Simulation summary

- diffusion of the pair of substitutional Mo and a vacancy on Ni sites along the Σ3 (111)[1-10] symmetric tilt grain boundary in CsCl-type NiAl: DFT (r2SCAN) (remark: not checked against measurements) defect formation energy at the boundary minus that of the same defect in bulk NiAl -0.60 eV